Calculated properties

r2SCAN+rVV10 on rescaled r2SCAN geometries run on purple gold in Fm-3m, Ar at a vacancy trap on the Al sublattice, Ar adjacent to 4 Au and 6 Al (remark: not checked against measurements) finished: binding energy of interstitial Ar to the vacancy (positive if they attract, without zero-point energy) = 2.88 eV, binding energy of interstitial Ar to the vacancy (positive if they attract, with zero-point energy from r2SCAN) = 2.89 eV